Task: estimate the DFT-r2SCAN result for vacancy-mediated migration of Au in vanadium aluminium carbide in No. 194 (substitutional on the Al site, paired with V_Al) (remark: this method missed its lab check; diffusion in real samples may be far faster).
Answer: diffusion activation energy at the equilibrium vacancy concentration, bulk Al reference 3.77 eV

Task: estimate the rev-vdW-DF2 result for the reaction Al(CH3CH(CH2)CH3)3F* → Al(CH3CH(CH2)CH3)2F* + CH3CH(CH2)CH3* on Al/Ru-terminated RuAl(110) (remark: this method missed its lab check).
Answer: energy barrier for the surface reaction from the adsorbed initial state 0.30 eV

Task: estimate the PBEsol ΔSCF on r2SCAN+rVV10 geometries result for a Cl atom (bonded to 3 W of the surface; one of 2 alike) of reacted WCl6 (split into Cl4W (on W) and 2 × Cl (on W)) on clean W(110) (adsorbed at an areal density of 0.88/nm²) (remark: not checked against measurements; other products may be lower).
Answer: BE(Cl 2p3/2) + Φ(adsorbate-free surface) − BE(Cl 2p3/2, Cl bonded to W in WCl6 gas) -1.15 eV

Task: estimate the optB86b-vdW on r2SCAN geometries result for vacancy-mediated migration of Ga in Ru2Al3 in No. 139 (substitutional on the Ru site, paired with V_Ru) (remark: not checked against measurements; an upper bound; activation energies built on it missed their lab check).
Answer: activation energy for migration within the (001) plane 3.21 eV, upper bound on the 3D migration barrier 6.10 eV and E_saddle,max (solute hops) − E_min (solute–vacancy pair) 2.15 eV

Task: estimate the r2SCAN-D4//ωB97X-D3(BJ) result for the gas-phase abstraction Ir(Me-amd)(CO)2 + CH3 → Ir(CH3NC(CH3)NCH2)(CO)2 + CH4 (Me-amd: N,N'-dimethylacetamidinate) (remark: the same calculation in ωB97M-V missed its lab check on activation energies).
Answer: 298 K activation enthalpy for the doublet channel measured from the separated-reactant asymptote 13.3 kJ mol⁻¹

Q: What does DFT-HSE06 give for the Si dangling bond backed by Si_2O, with added OH, in the interface region of HfSiO4 on a Si(001) substrate (0.6 Å from the bottom HfSiO4/Si(001) interface (interface 2), on the Si side) (remark: one site in one model; shallow levels aren't counted; a lower structure may be missing)?
A: The q for all E_F within the Si band gap is 0.00 e.

Task: estimate the r2SCAN on HSE06 geometries result for a Be–Be defect pair (Be_C–Be_C) in diamond (carbon) (charge 0, spin 1, about C3v symmetry, nucleus: C with 3 C at 1.50 to 1.57 Å and 1 Be at 1.60 Å, 2.99 Å from the atom with the most spin, mean of 3 alike).
Answer: integrated spin magnetization in the atom's Voronoi volume 0.073 electrons

Task: estimate the rev-vdW-DF2 result for adsorbed acetylacetonate on Al-terminated NiAl(100) (1.49 nm² cell, acac: acetylacetonate) (remark: a forced packing, past saturation).
Answer: WF at 4.0 per nm² 2.74 eV and Δq_Bader per adsorbate (mean, negative for electron gain) at 4.0 nm⁻² -1.96 e